hexagonal TaMoS4 (P-6m2, #187), P replacing S (next to 3 Mo), 1 in 16; PBE+D3(BJ); substitution energy E_sub: 1.76 eV
rutile-type ruthenium oxide, Sb replacing Ru, 1 in 8; PBEsol (remark: doubtful); substitution energy E_sub: -0.67 eV
inverse Heusler Mn2CoGe (F-43m, #216), Mo replacing Mn (next to 4 Co and 4 Mn), 1 in 16; PET-OMat-S (machine-learned potential); substitution energy E_sub: 0.68 eV
trigonal NbWSe2Te2 (P3m1, #156), Mo replacing W, 1 in 4; optB88-vdW (remark: doubtful: it includes the strain energy of another functional's geometry); substitution energy E_sub: -0.44 eV
Ga3NPAs (P3m1), Se substituting for P, 1 in 4; PET-MAD-S 1.6 (machine-learned potential); substitution energy E_sub: -0.06 eV
cubic PtInGa (F-43m, #216), Pd replacing Pt, 1 in 8; PET-OMat-S (machine-learned potential); substitution energy E_sub: 0.26 eV
W4S7Te (P3m1), Mo substituting for W (site 4 of 4), 1 in 12; PET-OMat-S+D3(BJ) (machine-learned potential); substitution energy E_sub: -0.17 eV
trigonal HfMoC (P3m1, #156), Zr replacing Hf, 1 in 9; r2SCAN+rVV10 (remark: doubtful: it includes the strain energy of another functional's geometry); substitution energy E_sub: 0.28 eV
MgSn4GeO6 (Pmm2), F substituting for O (next to 2 Mg), 1 in 12; rVV10; substitution energy E_sub: -0.78 eV
B4N3P (Cm), Si substituting for N (site 2 of 3), 1 in 12; MACE-MPA-0 (machine-learned potential); substitution energy E_sub: 4.28 eV
tetragonal LaIrGe (I41md, #109), Pb replacing Ir, 1 in 10; MACE-MPA-0 (machine-learned potential); substitution energy E_sub: 0.94 eV
rhombohedral Bi2GaAlO6 (R3, #146), Ti replacing Bi (site 1 of 2), 1 in 8; LDA; substitution energy E_sub: -2.53 eV
orthorhombic Ti3VO8 (Cmmm, #65), Sc replacing Ti (site 1 of 2), 1 in 6; PBEsol; substitution energy E_sub: -0.47 eV
monoclinic NbSnS3Se (Cm, #8), Sb replacing S (site 5 of 6), 1 in 18; r2SCAN+D3(BJ); substitution energy E_sub: 1.72 eV
tetragonal LaIrSi3 (I4mm, #107), Pt replacing Ir, 1 in 5; r2SCAN; substitution energy E_sub: 0.04 eV
β-trisilicon tetranitride, O replacing N (site 2 of 2), 1 in 24; SevenNet-0 (machine-learned potential); substitution energy E_sub: -1.53 eV
orthorhombic ordered Sn0.5Ge0.5Se (Pmn21, #31), Br replacing Se (next to 3 Ge), 1 in 16; rVV10 (remark: doubtful); substitution energy E_sub: 0.04 eV
trigonal tellurium, substitutional Bi, 1 in 27; PBE (remark: doubtful); substitution energy E_sub: -0.11 eV
tetragonal CoSi2 (cobalt disilicide) (I4/mmm, #139), Zn replacing Si, under +1% of biaxial strain in the (001) plane, 1 in 16; PBEsol; substitution energy E_sub: 1.37 eV
rhombohedral AlGaNP (R3m, #160), Se replacing P, 1 in 7; PET-OMat-S (machine-learned potential); substitution energy E_sub: -0.43 eV
4H-SiC (P63mc), Bi substituting for Si (site 2 of 2), 1 in 16; LDA (remark: doubtful: it includes the strain energy of another functional's geometry); substitution energy E_sub: 6.79 eV
BaSrSi4 (P-3m1), In substituting for Si (site 1 of 2), 1 in 16; RPBE (remark: doubtful: it includes the strain energy of another functional's geometry); substitution energy E_sub: 0.36 eV
zinc-blende BP (F-43m), Ge substituting for P, 1 in 27; PBE (remark: doubtful: it includes the strain energy of another functional's geometry); substitution energy E_sub: 2.32 eV
rock-salt ZnO (Fm-3m), Cu substituting for Zn, 1 in 16; WC (remark: doubtful: it includes the strain energy of another functional's geometry); substitution energy E_sub: 2.32 eV